binary-encounter-Bethe (BEB) theory on G0W0 levels//ωB97X-D3(BJ) gives gaseous PH2(OSiMe3) (name: (trimethylsiloxy)phosphine) (remark: not checked against measurements) a total electron-impact ionization cross section at 70 eV of 18.6 Å², a total electron-impact ionization cross section at 100 eV of 17.9 Å², a total electron-impact ionization cross section at 200 eV of 14.0 Å², a total electron-impact ionization cross section at 500 eV of 8.07 Å² and a total electron-impact ionization cross section at 1000 eV of 4.86 Å².
HSE gives the (B_Si + P_Si) complex in sinoite (Si2N2O) (charge +1, spin 1/2, about C1 symmetry, nucleus: O with 1 B at 1.43 Å and 1 Si at 1.62 Å, 2.47 Å from the atom with the most spin) (remark: not fully relaxed) a smallest-magnitude principal value of the ¹⁷O hyperfine tensor of -0.05 MHz, a ¹⁷O principal hyperfine coupling constant (middle by magnitude) of -0.18 MHz, an oxygen-17 hyperfine interaction tensor eigenvalue farthest from zero of -27.6 MHz and a core correction A1c to the ¹⁷O Fermi-contact hyperfine coupling of 7.38 MHz.
harmonic transition-state theory on optB88-vdW//rev-vdW-DF2 predicts that the reaction W(Cp)* → W(cyclo[CCHCHCHCH])* + H* on W(110) (remark: the same calculation in rev-vdW-DF2 missed its lab check on barriers; an adsorbate's ring lies on the surface, and has nearly left its metal) has a log10 of the reverse rate coefficient in s⁻¹ per surface site at 300 °C, for unit coverages of the reacting species of 4.7.
G0W0@ωB97X-D3(BJ)//ωB97X-D3(BJ) gives gaseous PdOF (name: fluorooxopalladium) (remark: not checked against measurements) a binding energy of occupied level 13, counted from the highest, with levels of like energy grouped of 31.5 eV and a binding energy of occupied level 14, counted from the highest, with levels of like energy grouped of 34.2 eV.
transition-state theory on r2SCAN+rVV10 predicts that the reaction WCl5 → WCl4* + Cl* (dissociative adsorption) on Nb(110) surface, no adsorbates or surface termination groups (1.23 nm² supercell) (remark: this method missed its lab check on barriers) has a log₁₀ of the first-order rate constant for reaction from the adsorbed state, in s⁻¹, at 100 °C of 11.5, a log₁₀ of the first-order rate constant for reaction from the adsorbed state, in s⁻¹, at 200 °C of 11.7, a log₁₀ of the first-order rate constant for reaction from the adsorbed state, in s⁻¹, at 300 °C of 11.9 and a log₁₀ of the first-order rate constant for reaction from the adsorbed state, in s⁻¹, at 400 °C of 12.0.
ωB97M-V//r2SCAN+rVV10 gives Ti(NMe2)4 adsorbed on bare rutile TiO2(110) (intact molecule, surface coverage 0.87 nm^-2) (remark: not checked against measurements; partly dissociated, with a bond stretched by over 18%; depends on the slab's thickness; at best metastable, as a reacted form is lower in r2SCAN+rVV10) a binding energy to the surface (negative if bound) of -1.55 eV.
optB88-vdW//rev-vdW-DF2 gives decomposition of Zr(C2H4)F3* to ZrF3* + C2H4* on D0₂₃-structured (I4/mmm) ZrAl3(110) with Al termination (remark: the same calculation in rev-vdW-DF2 missed its lab check; the saddle has no imaginary mode on a rigid slab) a forward barrier Ea,fwd, referenced to the adsorbed reactant of 1.18 eV.
GGA-PBEsol predicts that rutile TiO2 with 2 Sc for Ti and 1 O vacancy in 8 formula units (lowest arrangement found, (101) film clamped to the lattice of RuO2, space group P1, the ideal rutile cell's axes) (remark: not checked against measurements; the film keeps a shear from its dopants' order) has a lattice constant a of 4.622 Å, a b-axis length of 4.469 Å and a unit-cell edge length c of 3.071 Å.
rev-vdW-DF2 predicts that the band of the Rh-C stretch of C bonded to Ni, O and Rh (mixed with the skeletal bend at Ni bonded to three C and three Rh; one mode per cell) at the reacting site after the step Ni(CO)4 → Ni(CO)3* + CO* on bare (111)-oriented Rh (1.0 nm² surface cell) (remark: the product may have lower forms) has an average length of the stretching bonds of 1.943 Å.
r²SCAN predicts that rock salt AlN with Ga on 8.33% of the cation sites and Gd on 8.33% of the cation sites (stress-free, one quasi-random Al40Ga4Gd4N48 cell) (remark: the same calculation in r2SCAN+rVV10 missed its lab check) has a total energy relative to the wurtzite structure of 465.0 meV per formula unit.
r²SCAN predicts that one impact of a neutral 25 eV Ar atom on amorphous Al2O3 (bare surface) (incident along the normal, aimed at a point 0.1 Å from the middle of the widest gap between the top atoms, trajectory axis 0.60 Å from O sitting 1.6 Å below the top and 1.78 Å from Al sitting 1.7 Å below the top, slab temperature 0 K, at maximum force on the projectile) (remark: not checked against measurements; one trajectory, not a mean; a learned potential made the glass) has a potential energy relative to the slab at rest and the projectile at infinity of 8.43 eV.
r2SCAN+rVV10 predicts that W-substitutional Pt in freestanding ML 2H-WSe2 (remark: such values missed their lab check) has a transition level ε(+/0) measured from the VBM of 0.17 eV.
binary-encounter-Bethe (BEB) theory on G0W0 levels//ωB97X-D3(BJ) gives gaseous SeH(NHtBu) (name: (tert-butylamido)hydridoselenium) (remark: not checked against measurements) a total electron-impact ionization cross section at 10 eV of 0.332 Å², a total electron-impact ionization cross section at 12 eV of 1.11 Å², a total electron-impact ionization cross section at 15 eV of 3.18 Å², a total electron-impact ionization cross section at 20 eV of 7.52 Å², a total electron-impact ionization cross section at 30 eV of 13.6 Å² and a total electron-impact ionization cross section at 50 eV of 18.3 Å².
G0W0@ωB97X-D3(BJ)//ωB97X-D3(BJ) gives gaseous Ni(MeCp)F (name: fluoro(methylcyclopentadienyl)nickel) (remark: not checked against measurements) a binding energy of occupied level 1, counted from the highest, with levels of like energy grouped of 8.6 eV, a binding energy of occupied level 2, counted from the highest, with levels of like energy grouped of 8.8 eV, a binding energy of occupied level 3, counted from the highest, with levels of like energy grouped of 9.6 eV, a binding energy of occupied level 4, counted from the highest, with levels of like energy grouped of 9.8 eV, a binding energy of occupied level 5, counted from the highest, with levels of like energy grouped of 10.2 eV and a binding energy of occupied level 6, counted from the highest, with levels of like energy grouped of 10.3 eV.
PBEsol at r2SCAN's lattice predicts that the (O_As + Si_As) complex in zinc-blende GaAs (charge 0, Cs symmetry, local vibrational mode: the highest of 6) has a harmonic mode frequency ω (64-site supercell, Brillouin zone sampled at one point) of 407 cm⁻¹.
LAK on r2SCAN geometries gives an In atom (bonded to 6 O; 3.69 Å from the defect) at an O vacancy (charge +2; the missing O was bonded to 3 In and 1 Zn; nearest metals Zn at 2.2 Å, In at 2.4 Å, In at 2.5 Å, In at 2.6 Å and In at 3.0 Å) in a-InGaZnO (In:Ga:Zn = 5:1:3) (remark: such values missed their lab check, which had only other elements; a learned potential made the glass) an indium-115 quadrupolar coupling C_Q of -136 MHz.
r2SCAN+rVV10 on rev-vdW-DF2 geometries predicts that an ordered monolayer of the sulfonic acid C10H5F17O3S (R-SO3H → RSO3* + H*, R = 1H,1H,2H,2H-perfluorodecyl, H* on a surface anion) on bare MgO(100) (3.25 molecules per nm², 2 per cell) (remark: not checked against measurements) has a SAM formation energy per molecule vs the unfunctionalized surface and gas-phase precursor (negative if exothermic) of -3.13 eV.
r²SCAN predicts that a Ga atom (bonded to 5 O; 3.69 Å from the defect) at an O vacancy (charge +2; the missing O was bonded to 3 Ga; nearest metals Ga at 1.8 Å, Ga at 1.9 Å, Ga at 3.3 Å, Ga at 3.5 Å and Ga at 3.6 Å) in amorphous In-Ga oxide (In:Ga = 1:5) (remark: such values missed their lab check; a learned potential made the glass; includes a lasting rearrangement of the glass) has a quadrupole interaction constant C_Q of the ⁷¹Ga nucleus of 21.8 MHz and an electric-field-gradient (EFG) asymmetry η of 0.32.
HSE06 ΔSCF on r2SCAN geometries gives Sr on Ga's site in wurtzite GaN [P63mc] (charge -1, atom: Ga with 4 N at 1.88 to 1.98 Å, 3.2 Å from the defect) (remark: such values missed their lab check, which had only other elements) a Ga 2p core-electron binding energy shift (ΔCEBE) relative to the pristine lattice of -0.52 eV.
PBEsol on rescaled r2SCAN geometries predicts that a free-standing 3.15 nm thick (100) film of OsAl [Pm-3m] (21 atomic layers, both faces Al-terminated) has a Fermi-level DOS per atom of 0.593 states/(eV atom).
HSE06 on r2SCAN geometries gives an In atom (neighbours O at 2.09, 2.12, 2.17 and 2.25 Å; H at 1.79 Å; nearest metal Ga at 2.90 Å; 1.79 Å from the defect) at an O vacancy holding one H (charge -1; as H on metal; the missing O was bonded to 1 In, 2 Ga and 1 Zn; nearest metals Ga at 1.6 Å, Ga at 1.6 Å, Zn at 2.1 Å, In at 2.1 Å and In at 3.7 Å) in a-InGaZnO (In:Ga:Zn = 2:1:1) (remark: such values missed their lab check, which had only other elements; a learned potential made the glass; it may ionize in a larger cell; metals trap two of the electrons, and in HSE06 such forms are almost never as stable as charge +1) an indium-115 quadrupolar coupling C_Q of -255 MHz and an electric-field-gradient (EFG) asymmetry η of 0.88.
r²SCAN predicts that a freestanding [001]-oriented nanowire, 0.78 nm in diameter, of TiSi2 [Cmcm] (12 atoms per unit cell, composition Ti4Si8, T = 300 K, transport along the wire axis) (remark: not checked against measurements; magnetic here, unlike the bulk, perhaps spuriously) has a ballistic conductance at E − EF = -0.2 eV of 3.23 G₀, a ballistic conductance at E − EF = -0.1 eV of 3.07 G₀, a ballistic conductance at E − EF = +0.1 eV of 2.07 G₀ and a ballistic conductance at E − EF = +0.2 eV of 1.68 G₀.
r2SCAN-D4//ωB97X-D3(BJ) predicts that the reactant complex of the gas-phase abstraction Rh(Me-amd)(CO)2 + Cl → Rh(CH3NC(CH2)NCH3)(CO)2 + HCl (doublet; Me-amd: N,N'-dimethylacetamidinate) (remark: not checked against measurements) has an enthalpy relative to the separated reactants at 298 K of -187.0 kJ/mol.
r2SCAN ΔSCF predicts that a Zn atom (neighbours O at 2.03, 2.08, 2.11, 2.12 and 2.14 Å; nearest metal Ga at 2.92 Å) in a-InGaZnO (In:Ga:Zn = 2:3:1) (melt-quench model no. 7, without defects) (remark: not checked against measurements; a learned potential made the glass) has a Zn 2p XPS binding energy shift vs. the mean over Zn atoms in the defect-free film of 0.07 eV.